Calculated properties

According to PBEsol, beryllium-doped ZrO₂ in the polar Pca2_1 phase, Be on 6.25% of cation sites with compensating V_O on 3.12% of O sites (zero external stress, single Zr₃₀Be₂O₆₂ SQS cell, concerted ferroelectric switching by O migration across the cation layers via Pbcm) (remark: the same calculation in r2SCAN+rVV10 missed its lab check; real films switch at far lower fields) has an intrinsic E_c from the steepest slope of the path (forward) of 16.1 MV/cm and an intrinsic coercive field from max. dE/dP along the path, backward switching of 20.8 MV/cm.
According to B2GP-PLYP-D3(BJ)//ωB97X-D3(BJ), the gas-phase ion-pair formation e⁻ + InCl3(AsH3) → InCl2(AsH3)⁺ + Cl⁻ + e⁻ (remark: not checked against measurements) has a thermochemical threshold at 0 K of 7.36 eV.
At the r2SCAN-D4//rev-vdW-DF2 level, solid Zn(hfac)2 (molecular crystal in C2/c with Z = 4 in the primitive cell, ordered approximant of a disordered structure) (remark: the same calculation in rev-vdW-DF2 missed its lab check on differences between like compounds; melting and decomposition are ignored; this method overstates metal-organics' vapor pressures, on average over tenfold; a very soft mode may overstate the entropy and pressure) shows a common logarithm of the equilibrium vapor pressure in Pa at 25 °C of -0.7, a common logarithm of the equilibrium vapor pressure in Pa at 75 °C of 2.0, a common logarithm of the equilibrium vapor pressure in Pa at 125 °C of 4.0 and an equilibrium sublimation temperature at p = 1 Torr of 350 K.
According to harmonic transition-state theory on RPBE//rev-vdW-DF2, the reaction Ti(C6H6)2* → Ti(cyclo[CCHCHCHCHCH])(C6H6)* + H* on Si-terminated C54-TiSi2(111) has a log10 of the reverse rate coefficient in s⁻¹ per surface site at 300 °C, for unit coverages of the reacting species of 4.8 and a log10 of the reactive sticking probability at 300 °C of -13.1.
At the r2SCAN-D4/SMD//B3LYP-D4 level, the reaction Si(OH)₃-OH + F⁻ (Si–O cleavage, aq) (explicit solvation by 3 further H2O, 1 mol dm⁻³ etchant, by an associative mechanism) (remark: this method missed its lab check) shows a ΔG_RC relative to isolated reactants (T = 25 °C) of 0.5 kJ mol⁻¹, a ΔG_TS1 relative to the sum of the isolated reactants (Si–F bond making, T = 25 °C) of 32.0 kJ mol⁻¹, a ΔG(separated reactants → intermediate adduct) at 25 °C of 26.5 kJ mol⁻¹, a ΔG‡ of TS2 (Si–O scission with 2 H transfers, 25 °C) measured from the separated reactants of 61.9 kJ mol⁻¹ and a ΔG(separated reactants → product complex) at 25 °C of 14.3 kJ mol⁻¹.
At the LAK on r2SCAN geometries level, an In atom (bonded to 5 O; 3.53 Å from the defect) at an O vacancy (charge +2; the missing O was bonded to 4 Ga; nearest metals Ga at 2.2 Å, Ga at 2.2 Å, Ga at 2.5 Å, Ga at 2.7 Å and Ga at 3.5 Å) in amorphous In-Ga oxide (In:Ga = 1:5) (remark: such values missed their lab check, which had only other elements; a learned potential made the glass) shows an indium-115 quadrupolar coupling C_Q of 279 MHz.
According to r2SCAN+rVV10, the reaction Zn-O + H2O → Zn-OH + H-O of one molecule with one Zn-O bond in InGaZnO₄ glass (at one 1.99 Å bond picked for a low product, with the attacked Zn bonded to 4 O, and the leaving O to 1 Ga, 1 Zn and 1 In at angles of 100° and 116° to the bond) (remark: this method missed its lab check on reaction energies; a learned potential made the glass; other bonds change too; the search is unsure in glasses with a metal; the molecule falls apart with no barrier; includes a lasting rearrangement of the glass) has a Gibbs energy of reaction Δ_rG (25 °C, all partial pressures 1 bar) of -0.08 eV, a Gibbs energy of reaction Δ_rG (400 °C, all partial pressures 1 bar) of 0.59 eV and a Gibbs energy of reaction Δ_rG (900 °C, all partial pressures 1 bar) of 1.44 eV.
At the LDA on r2SCAN+rVV10 geometries level, a free-standing (111) film of 5 cation layers cut from monoclinic (P21/c) Hf0.5Zr0.5O2 (Hf and Zr in alternate planes, with 1 H2O taken up on each face per 49 Å² cell) (remark: not checked against measurements; sensitive to the arrangement of H) shows an absolute difference in E_vac between the top and bottom surfaces of 0.03 eV.
According to rev-vdW-DF2, the conversion of cyclo[CH₂CH₂CH₂CH₂CH₂]* to cyclo[CH₂CH₂CH₂CH₂CH]* + H* over IrSi(011) (Si-terminated, axes chosen so that b < a < c) (remark: not checked against measurements) has a surface reaction energy ΔE, each adsorbate in its own cell of -0.46 eV.
According to r2SCAN on r2SCAN+rVV10 geometries, a C atom (bonded to H and 2 N; C-N 1.33 to 1.34 Å) of intact adsorbed 1,2,4-triazole on hydroxylated monoclinic HfO2(-111), with 2.3 terminal OH and 2.3 bridging OH per nm² (coverage 0.76 per nm²) has a ground-state partial charge on C from Bader analysis of 1.09 e, a Bader charge on C in the core-hole state, including the charge of the hole of -0.19 e and a screening electrons gained by the adsorbate with the core hole (Bader count, which overstates charge transfer) of 0.13.
At the rev-vdW-DF2 level, decomposition of adsorbed MoO₂(CH₃)Br to adsorbed MoO₂Br and adsorbed CH₃ on the Mo(321) surface (remark: this method puts whole depositions too far uphill) shows a surface reaction energy ΔE, each adsorbate in its own cell of -0.71 eV.
At the rev-vdW-DF2 level, the reaction Ru(C6H6)(chd)* → Ru(chd)* + C6H6* on Ru(0001) precovered with 7.5 O per nm² (1.59 nm² cell, chd: 1,3-cyclohexadiene) (remark: this method missed its lab check on clean surfaces' barriers; any barrier to entering the layer is left out; DFT didn't follow the whole path; the saddle is mainly another motion than the bond's breaking) shows an apparent activation barrier, referenced to the gas-phase reactant of -0.22 eV.
At the r2SCAN-D4/SMD//B3LYP-D4 with no outer waters level, the aqueous equilibrium [Cu(HO2)2(H2O)3] + HO2⁻ ⇌ [Cu(HO2)3(H2O)]⁻ + 2 H2O (ligand, in any protonation state: peroxide) (remark: the same calculation in ωB97M-V/SMD missed its lab check; the method's mean absolute error on like measurements is 8.8 log units) shows a log10 of the association constant at 25 °C of 11.2.
According to DD-r2SCAN, Si on N's site in beta-Si3N4 (space group P63/m) (on the N site with 3 Si neighbours at a mean 1.73 Å, net spin 1 μB at charge +2 and 0 μB at charge +1) has a (1+/2+) charge transition level above the VBM of 0.74 eV and a (1+/2+) charge transition level below the CBM of 6.21 eV.
According to ωB97X-D3(BJ), gaseous SiF(OSiH3)⁺ (doublet, cation of: fluoro(siloxo)silicon) has a ZPE correction of 0.902 eV, a lowest harmonic wavenumber ν̃_min of 52 cm^-1 and a harmonic wavenumber of the highest-frequency mode of 2353 cm^-1.
According to rev-vdW-DF2, N in place of one Co atom in the top plane of the ferromagnetic Co(0001) surface (nitrogen relaxes away from the ideal site) (remark: this method missed its lab check on pure metals; metastable, as the impurity lies lower away from the site) has a substitution energy of N for Co (N referenced to gas-phase NH₃ minus 3/2 H₂, Co to ferromagnetic bulk Co) of 1.89 eV and an E_seg (vs. equivalent site 4.0 Å deep, negative when this site is preferred) of -0.80 eV.
According to ωB97M-V//ωB97X-D3(BJ), SeCl₃⁻ formation by gas-phase elimination of atomic Cl from SeCl₄⁻ (remark: not checked against measurements) has a dissociation energy at 0 K of 1.47 eV.
According to ωB97M-V//PBE0-D3(BJ), the gas-phase reaction Mn(MeCp)(CO)3 + H2O → Mn(OH)(CO)3 + MeCpH (remark: not checked against measurements; the saddle lies below the separated products; the barrier from the reactants' complex may be much higher) has a single-step enthalpy barrier at 298 K from separated reactants of 200.3 kJ mol⁻¹, a one-step Gibbs free energy barrier at 298 K and 1 bar relative to the separated reactants of 242 kJ mol⁻¹, a one-step Gibbs free energy barrier at 500 K and 1 bar relative to the separated reactants of 272 kJ mol⁻¹ and a one-step Gibbs free energy barrier at 700 K and 1 bar relative to the separated reactants of 301 kJ mol⁻¹.
At the scalar-relativistic CCSD(T) level, a single gas-phase pair of neutral Na and Sn atoms (lowest potential curve found, separated-atom asymptote set to zero) (remark: not checked against measurements; the basis may hold a barely bound electron too tightly) shows an interatomic potential at 0.2 Å of 9932.9 eV.
At the LC-ωPBE-D3(BJ)/SMD//B3LYP-D4 with no outer waters level, the solution-phase equilibrium NO₃⁻ + [Mg(H₂O)₆]²⁺ ⇌ [Mg(NO₃)(H₂O)₅]⁺ + H₂O (solvent: water) (ligand, in any protonation state: nitrate) (remark: the same calculation in ωB97M-V/SMD missed its lab check; the method's mean absolute error on like measurements is 8.8 log units) shows a log10 of the association constant at 25 °C of 0.1.
According to r2SCAN+rVV10, the band of the Si-O stretch of O bonded to Mo and Si (one mode per cell) at the reacting site after the step O-H* + Mo(NtBu)2(NMe2)2 → O-Mo(NtBu)2(NMe2)* + HNMe2 on hydroxylated α-cristobalite SiO₂(101) (single silanols, 4.9 OH/nm²) (lateral cell size 1.6 nm²) (remark: not checked against measurements; the product may have lower forms) has an absolute IR intensity A per cell (E-field perpendicular to the surface) of 360 km/mol.
At the r2SCAN on r2SCAN+rVV10 geometries level, a surface Al atom (bonded to 3 O, and to F of the adsorbate; 2.8 Å below the adsorbate-free surface's top heavy atom) beside reacted XeF2 (split into Xe (with no bond to the surface) and 2 × F (on Al)) on amorphous Al2O3 with 7.2 F per nm² (coverage 0.90 per nm²) (remark: one small patch, and a learned potential made the glass; the surface is metastable, as it has a lower form; other products may be lower) shows a ground-state partial charge on Al from Bader analysis of 2.49 e and a Bader charge on Al in the core-hole state, including the charge of the hole of 2.97 e.
At the LAK on r2SCAN geometries level, an O atom (neighbours Ga at 1.80 Å (which has 5 O), Zn at 1.94 Å (4 O), Zn at 1.95 Å (4 O); H at 2.22 Å; 2.22 Å from the defect) at interstitial H (charge 0; as H on metal; nearest metals Zn at 2.0 Å, Zn at 2.1 Å, Ga at 2.8 Å, Zn at 2.9 Å and Ga at 3.0 Å) in amorphous multicomponent oxide with In, Ga and Zn cations in a mole ratio of 2:2:1 (remark: a learned potential made the glass; this form is never the stable one in HSE06) shows a s-channel spin population in the atom's projector augmented-wave sphere of 0.005 electrons and an α minus β p-electron population in the atom's PAW sphere of 0.110 electrons.
At the ωB97X-D3(BJ) level, gaseous BaH⁻ (singlet, anion of: barium monohydride) shows a ZPE correction of 0.060 eV and a vibrational wavenumber in the harmonic approximation of 974 cm^-1.
At the rev-vdW-DF2 level, HCOOH* on Ir(211) shows a ΔZPE of adsorption of 0.02 eV, a Bader net charge Q_ads of 0.03 e, a work function shift on adsorption at 1 adsorbate per 1.09 nm² of -0.71 eV and a maximum harmonic vibrational wavenumber of the adsorbate of 3033 cm^-1.
According to B2GP-PLYP-D3(BJ)//ωB97X-D3(BJ), the gas-phase ion-pair formation e⁻ + InMe3(OMe2) → InMe2(OMe2)⁺ + CH3⁻ + e⁻ (remark: not checked against measurements) has a thermochemical threshold at 0 K of 7.77 eV.
According to LAK on r2SCAN geometries, an O atom (bonded to 2 In and 1 Zn; 3.26 Å from the defect) at an O vacancy (charge 0; the missing O was bonded to 1 In and 3 Zn; nearest metals In at 1.5 Å, Zn at 1.8 Å, Zn at 1.9 Å, Zn at 2.6 Å and Zn at 3.0 Å) in amorphous In-Ga-Zn oxide (In:Ga:Zn = 5:1:6) (remark: such values missed their lab check; a learned potential made the glass) has a nuclear quadrupole coupling constant C_Q of ¹⁷O of 3.01 MHz.
According to transition-state theory on rev-vdW-DF2//r2SCAN+rVV10, the reaction H2O(g) → OH* + H* (dissociative adsorption; OH goes to the Ga rest atom and H to the Ga adatom) at an adatom and the nearest rest atom (bare Ga and bare Ga) on GaN(0001)-(2×2)-Ga_ad, clean surface (1.05 nm² slab cell) (remark: r2SCAN+rVV10 missed its lab check on barriers) has a log10 of the reaction rate per free site in s⁻¹ from the gas at 1 Torr and 900 °C of 4.8, a log10 of the reaction rate per free site in s⁻¹ from the gas at 1 Torr and 1100 °C of 4.5, a log10(k/s⁻¹) from the adsorbed state at 700 °C of 10.4, a log10(k/s⁻¹) from the adsorbed state at 900 °C of 10.8 and a log10(k/s⁻¹) from the adsorbed state at 1100 °C of 11.1.
According to RPBE, Cl substituting for Sc at the Σ5 (210)[001] symmetric tilt grain boundary in L12 Al3Sc (one solute atom per 1.12 nm²) (remark: not checked against measurements; the solute relaxes over 1 Å off that site) has an impurity segregation energy at the most favourable site with respect to a substitutional lattice site in bulk Al₃Sc (negative = exothermic) of -1.02 eV.
At the HISS level, H_i near the a-Al₂O₃/a-InGaZnO₄ interface (host a-InGaZnO₄, depth from interface 1: 1.7 Å, bonded neighbors: 1 O at q = +1, 1 Ga and 1 In at q = -1) (remark: one site in one model; one charge is only metastable; the glass itself may hold the carrier; its depth differs with its charge; the same calculation in HSE06 missed its lab check) shows an ε(+1/-1) − E_VBM, a-InGaZnO₄ of 4.38 eV.
According to ωB97M-V//ωB97X-D3(BJ), the gas-phase dissociation InMe2F⁻ → InMe2 + F⁻ (remark: not checked against measurements) has a dissociation energy at 0 K of 2.52 eV.
At the r2SCAN+rVV10 level, one Au atom on free-standing pristine monolayer GaS (at the transition state for passing through) shows a perpendicular distance from the mid-plane of the sheet of 1.57 Å, an atoms-in-molecules (AIM) charge on Au of -0.11 e, a local magnetic moment on the Au atom from Hirshfeld partitioning of 0.07 μB, a M_tot of 1 μB, a d_min(Au–S) of 2.31 Å and a d_min(Au–Ga) of 2.41 Å.